{"compound": "non-crystalline Ga2O3", "system": "interstitial H (charge 0; as H on metal; nearest metals Ga at 1.8 Å, Ga at 1.9 Å, Ga at 2.4 Å, Ga at 2.9 Å and Ga at 3.0 Å)", "method": "HSE06", "remark": "not checked against measurements; a learned potential made the glass; the structure isn't a minimum in HSE06", "formation energy of this charge state above the mean of its two neighbours, positive if never stable, hydride only at -1 [eV]": 2.37}